a near-interface O vacancy in a-SiO$_2$/β-Ga$_2$O$_3$(-201) (β-Ga$_2$O$_3$, d = 1.0 Å from interface 1) was studied in HSE06 (remark: one site in one model; this method missed its lab check), where its Fermi-level position of the +2/0 charge-state crossover above the β-Ga$_2$O$_3$ VBM equals 2.45 eV. an O vacancy complexed with NH near the a-Al$_2$O$_3$/β-Ga$_2$O$_3$(-201) heterointerface (d$_{int}$ = 1.1 Å (in a-Al$_2$O$_3$, from interface #1)) was studied in TASK (remark: one site in one model; one charge is only metastable; the glass itself may hold the carrier; the passivant doesn't stay bonded at the defect; includes a wider rearrangement of the stack; its depth differs with its charge; the same calculation in HSE06 missed its lab check), where its Fermi-level position of the +6/+5 charge-state crossover above the β-Ga$_2$O$_3$ VBM equals -0.15 eV and its Fermi-level position of the +5/+4 charge-state crossover above the β-Ga$_2$O$_3$ VBM equals -0.10 eV.